DFT results

InGaZnO4 quenched into the amorphous state at 270 K ps⁻¹, Ga atom (bonded to 5 O; to 4 O without the defect; 3.57 Å from the defect) at interstitial H (charge -1; as a hydroxyl; nearest metals Zn at 2.4 Å, Ga at 2.4 Å, Ga at 2.8 Å, Ga at 3.4 Å and Ga at 3.6 Å) / HSE06 on r²SCAN geometries (remark: such values missed their lab check; a learned potential made the glass; metals trap two of the electrons, and in HSE06 such forms are almost never as stable as charge +1; includes a lasting rearrangement of the glass) / ⁷¹Ga quadrupole coupling constant (C_Q): -26.3 MHz